compound  symmetry  system  theory  remark  result
Si(111), with one OH on each top Si atom  -  etch step (*Si)3Si(OH) + HCl(g) → (*Si)2SiCl(OH) + *SiH (HCl breaking the Si-Si back bond), 1.15 nm² cell  rev-vdW-DF2//r2SCAN+rVV10  r2SCAN+rVV10 missed its lab check on barriers; a higher saddle may lie on the way; a lower path may exist; the saddle covers only a later part of the step; the saddle covers only part of the step  reverse barrier 0.98 eV
Ti  P63/mmc  vacancy-assisted Ca migration, replacing titanium, with a titanium-site vacancy as its partner  DFT (r2SCAN)  a structure wasn't relaxed in its final electronic state  magnetic moment of the calcium atom in the minimum-energy configuration 0 Bohr magnetons; relaxation volume in the lowest-energy state 4.2 Å3; closest Ca-Ti contact in the lowest-energy structure 2.84 Å
gas-phase ligand-exchange reaction AlH(CH3)2 + TiCl4 → AlH(CH3)Cl + Ti(CH3)Cl3  -  -  PBE0-D3(BJ)//ωB97X-D3(BJ)  not checked against measurements  enthalpy of reaction at 298 K -11.8 kJ/mol
amorphous Ga2O3  -  O atom (bonded to 3 Ga; 2.96 Å from the defect) at interstitial H (charge -1; as H on metal; nearest metals Ga at 1.5 Å, Ga at 2.5 Å, Ga at 2.8 Å, Ga at 3.2 Å and Ga at 3.4 Å)  LAK on r2SCAN geometries  such values missed their lab check; a learned potential made the glass; usually not the lowest form at this charge  ¹⁷O NMR quadrupolar coupling parameter C_Q 6.03 MHz